[r2SCAN+rVV10] bare Si0.75Ge0.25(001)-2×1, band of the scissor of AsH2 bonded to Si (one mode per cell) at the reacting site after the step AsH3(g) → AsH2* + H* (at the two atoms of one dimer (bare Si and bare Si)), 2.4 nm² per periodic cell (remark: the product may have lower forms): harmonic frequency = 969 cm^-1, harmonic frequency of the deuterated isotopologue (D replacing H) = 690 cm^-1
[r²SCAN] α-SnO [P4/nmm], oxygen vacancy defect, total spin moment of 1 μB in the +1 charge state and 0 μB in the 0 charge state (remark: one charge is never the lowest (negative U)): mass-weighted lattice relaxation ΔQ between the +1 and 0 charge states = 3.34 amu^½ Å, maximum ionic displacement between the +1 and 0 charge states = 0.15 Å
[HSE06 on r2SCAN geometries] amorphous-phase Ga2O3, O atom (bonded to 3 Ga at 1.82 to 2.15 Å), quenched sample no. 7, free of defects (remark: such values missed their lab check; a learned potential made the glass): ¹⁷O quadrupolar coupling constant C_Q = 6.00 MHz
[DD-r2SCAN] α-Al2O3, hydrogen–fluorine defect pair (H_{i}–F_{O}), total magnetic moment 0 μB for q = +2 and 1 μB for q = +1, metastable configuration at q = +2 (remark: one charge is never the lowest (negative U); the pair isn't bound at some charges): mass-weighted lattice relaxation ΔQ between the +2 and +1 charge states = 2.32 amu^½ Å, maximum ionic displacement between the +2 and +1 charge states = 0.99 Å
[r²SCAN] bixbyite In2O3 [Ia-3], Si on In's site next to interstitial O, charge +1, C1 symmetry, local vibrational mode: the 3rd highest of 5 found about its light atoms, mainly a stretch of O-Si (remark: its lab check passed, but had no case like this): ²⁸Si→³⁰Si isotope shift of the harmonic frequency for the defect's Si atom = -8.4 cm^-1, harmonic ¹⁶O → ¹⁸O isotope shift for the defect O atom = -2.1 cm^-1, ¹⁶O → ¹⁸O isotope shift of the harmonic frequency for an O atom 1.72 Å from the defect Si atom = -13.3 cm^-1
[PBEsol ΔSCF on r2SCAN+rVV10 geometries] bare (100) face of TiN, C atom (bonded to 3 H and C; 2.8 Å above the adsorbate-free surface's top heavy atom; one of 2 alike) of intact adsorbed tBuCOOH, at a coverage of 0.86/nm² (remark: not checked against measurements; at best metastable, as a reacted form is lower; the hole is probably overscreened in this small cell): core-level C 1s binding-energy shift (relative to C bonded to 3 H and C in gaseous tBuCOOH, a mean over 3 such atoms, after adding the adsorbate-free surface's work function) = -2.00 eV
[DD-PBE0 on HSE06 geometries] m-ZrO2, gallium–chlorine defect pair (Ga_{Zr}–Cl_{O}), charge -1, spin 1/2, on the O site with 3 Zr at a mean 2.09 Å, about C1 symmetry, nucleus: Zr with 6 O at 2.12 to 2.29 Å and 1 Cl at 2.51 Å, with the most spin (remark: this charge is never the stable one): Voronoi atomic spin population ρ = 0.352 electrons
[optB86b-vdW on r2SCAN geometries] AlOs [Pm-3m], vacancy-assisted tin migration, substituting for Al, as a complex with a vacant Al site (remark: not checked against measurements; an upper bound; activation energies built on it missed their lab check): E_m (3D) = 3.83 eV, highest transition-state energy among the impurity hops, referenced to the ground-state impurity–vacancy complex = 3.41 eV
[LAK on r2SCAN geometries] amorphous Ga-Zn oxide (Ga:Zn = 2:1), O atom (neighbours Zn at 1.95 Å (which has 4 O), Ga at 2.02 Å (4 O), Zn at 2.05 Å (4 O), Zn at 2.12 Å (4 O); 3.97 Å from the defect) at an O vacancy (charge +2; the missing O was bonded to 3 Ga; nearest metals Ga at 2.5 Å, Ga at 3.3 Å, Zn at 3.3 Å, Zn at 3.4 Å and Ga at 3.5 Å) (remark: such values missed their lab check; a learned potential made the glass; includes a lasting rearrangement of the glass): ¹⁷O quadrupolar coupling constant C_Q = -3.77 MHz, electric field gradient asymmetry parameter = 0.48
[rev-vdW-DF2] HCOOH* dissociation to CHOH* + O* at the (100) surface of iridium (remark: this method missed its lab check): energy barrier for the surface reaction from the adsorbed initial state = 0.58 eV, transition-state level on the energy profile, with the gas-phase reactant as zero = -0.27 eV
[r²SCAN] N-vacancy defect near the interface of pseudomorphically strained Al0.25Ga0.75N on GaN(0001), 1.0 Å into the Al0.25Ga0.75N from interface 1, the Ga face, (0001), of GaN against Al0.25Ga0.75N (remark: one site in one model; one charge is only metastable; the same calculation in HSE06 missed its lab check): +3/+2 CTL relative to the GaN VBM = -0.06 eV, +3/+1 CTL relative to the GaN VBM = -0.08 eV, +2/+1 CTL relative to the GaN VBM = -0.09 eV, +1/0 CTL relative to the GaN VBM = 2.47 eV, 0/-1 CTL relative to the GaN VBM = 2.63 eV
[r2SCAN-D4/SMD//B3LYP-D4] breaking of the Si–H bond in SiH2(OH)-H by aqueous HF2⁻, microsolvated by 3 extra waters, 1 mol/L etchant, associative route (remark: this method missed its lab check): G(reactant complex) − G(separated reactants) at 25 °C = 12.6 kJ mol⁻¹, relative Gibbs energy of TS1 (Si-F formation, 25 °C, separated reactants taken as zero) = 38.6 kJ mol⁻¹, relative Gibbs energy of the intermediate adduct (25 °C, separated reactants taken as zero) = 26.7 kJ mol⁻¹, Gibbs free energy of TS2 (Si–H bond cleavage with H transfer) relative to the separated reactants at 25 °C = 36.7 kJ mol⁻¹, ΔG of the product complex vs. separated reactants (25 °C) = -92.4 kJ mol⁻¹
[r²SCAN] In-Ga-Zn oxide (amorphous, 4:1:1 metal atomic ratio), O atom (bonded to 2 In, 1 Ga and 1 Zn; 3.65 Å from the defect) at an O vacancy (charge +2; the missing O was bonded to 2 In and 1 Ga; nearest metals In at 2.5 Å, Ga at 2.6 Å, In at 2.6 Å, In at 3.2 Å and In at 3.5 Å) (remark: not checked against measurements; a learned potential made the glass; without the cell's charged background, about 0.2 eV higher per unit of positive charge; with the core hole its sign may differ): initial-state oxygen 1s core-electron binding energy minus its mean value in the film without defects = 0.27 eV, O 1s BE shift (initial state only, same atom, defective minus pristine) = 0.10 eV
[HSE06 ΔSCF on r2SCAN+rVV10 geometries] hydroxylated m-HfO2(-111) surface with terminal OH, bridging OH and H2O coverages of 2.3, 2.3 and 2.3 nm⁻², Zr atom (in C8H26N4Zr; bonded to 4 N, and to O of the surface) of reacted Zr(NMe2)4 (turned into C8H26N4Zr (with H2 from the slab, on O)), at a coverage of 0.76/nm² (remark: its lab check passed, but had no case like this; its calibration, in a metal, may not carry over; other products may be lower; less sure for a transition metal in a compound): binding energy E_b of the zirconium 3d5/2 level with respect to the vacuum level of the surface without adsorbates (calibrated to one measured line) = 186.48 eV
[r2SCAN with a full core hole] In-Ga-Zn oxide (amorphous, 1:4:1 metal atomic ratio), O atom (neighbours Ga at 1.80 Å (which has 4 O), Ga at 1.81 Å (4 O)), quenched sample #4, defects: none, rearranged to lower energy, broadening: 1 eV, energy calibration: measured ZnO peak (remark: not checked against measurements; a learned potential made the glass): O K-edge absorption cross section at the 1st of 2 peaks = 1.13 Mb, O K-edge absorption cross section at the 2nd of 2 peaks = 0.74 Mb
[a mean-field microkinetic model on optB88-vdW//rev-vdW-DF2 (worse than guessing on published processes)] thermal ALD of CuAl on Al/Cu-terminated η2-CuAl(001) (axes b < c < a) from [CuI]3, then AlI3, then H2, doses: 10 Pa for 2 s then 100 Pa for 10 s then 100 Pa for 10 s, with 5 s purges (remark: this model missed its lab check; growth may be false or begin too cold, as the functionals may put it too far downhill; growth from the precursor alone may be false; unlimited, CVD-like growth from an endless supply of gas, off the film's composition, with solid CuI favoured): net Al loading per cycle at T = 100 °C = 0.00 atoms/nm², net Cu loading per cycle at T = 100 °C = 0.46 atoms/nm², net Al loading per cycle at T = 200 °C = 0.00 atoms/nm², net Cu loading per cycle at T = 200 °C = 150 atoms/nm²
[r²SCAN] Co at the Cu(111)/α-Al2O3(0001) coincidence interface with O-terminated α-Al2O3, A = 0.72 nm² per solute, coincidence lattice of 13:4 surface meshes, azimuthal rotation 13.9°, Al2O3 strained by -4.2% and -4.2% (remark: not checked against measurements; an idealized interface, with no sites tried inside the Al2O3; the host has moments that may be an artifact): E_seg,min (from a bulk Cu substitutional site, negative if bound) = -1.42 eV
[GGA-PBEsol] fully passivated Si(100)-2×1 with one NH2 on each dimer atom along one side of the row and one H on each along the other, band of the Si-N stretch of NH2 bonded to Si (4 modes per cell), 1.2 nm² per periodic cell (remark: not checked against measurements): IR band intensity per simulation cell (electric field along the surface normal) = 40 km/mol
[ωB97M-V/SMD//B3LYP-D4] the second transition state in the aqueous cleavage of the Al-N bond of Al(OH)2(H2O)-NH2 (a cluster model of AlN) by HBr, 3 further explicit waters, etchant at 1 mol/L, its parts already together, a path on which the metal first binds the new group; at this point: Al-N breaks: bond order (Wiberg) of the Al–N linkage to the departing fragment = 0.11, net atomic charge of the aluminum centre from intrinsic atomic orbitals = 1.33 e, leaving-nitrogen IAO charge = -0.84 e
[HSE] ZnO, magnesium–copper defect pair (Mg_{Zn}–Cu_{Zn}), charge 0, spin 1/2, about C1 symmetry, nucleus: Zn with 4 O at 1.96 to 1.99 Å, 3.17 Å from the atom with the most spin (remark: the isotropic part lacks core polarization): isotropic hyperfine coupling constant of ⁶⁷Zn = -1.96 MHz, Zn-67 anisotropic HFCC A_dip (A∥ = A_iso + 2A_dip) = -0.20 MHz
[PW6B95-D3(BJ)//ωB97X-D3(BJ)] formation of Ir(C2H5)ClI(CO)3 from IrCl(CO)3 and CH3CH2I by gas-phase oxidative addition (remark: the same calculation in ωB97M-V missed its lab check on activation energies; backside and radical paths weren't searched): Δ‡H at 298 K (singlet PES, referenced to separated reactants) = 136.5 kJ mol⁻¹
[B2GP-PLYP-D3(BJ)//ωB97X-D3(BJ)] gas-phase dissociation Mg(OiPr)2 → Mg(OiPr) + OiPr (remark: not checked against measurements): bond dissociation energy at 0 K = 4.11 eV
[r2SCAN on HSE06 geometries] low quartz (SiO2), tin–gallium defect pair (Sn_{Si}–Ga_{Si}), charge 0, spin 1/2, about C1 symmetry, nucleus: Si with 4 O at 1.60 to 1.62 Å, 4.68 Å from the atom with the most spin: Voronoi atomic spin population ρ = 0.000 electrons
[PBEsol on HSE06 geometries] GaN, nitrogen–iron defect pair (N_{i}–Fe_{Ga}), charge -1, spin 3/2, about Cs symmetry, nucleus: Ga with 5 N at 1.92 to 2.03 Å, 3.17 Å from the atom with the most spin (remark: the isotropic part lacks core polarization): isotropic hyperfine parameter a(⁶⁹Ga) = 0.02 MHz, dipolar hyperfine coupling T(⁶⁹Ga) (A∥ = A_iso + 2T) = 0.88 MHz